DFT results

We ran r2SCAN+SOC on the (1 1 0) tetragonal Ag1 Al3 Y4 surface (space group P4/mmm) (t_film = 5.0 Å) (remark: doubtful: it includes the strain energy of another functional's geometry) and found that its E_surf is 1.11 J/m².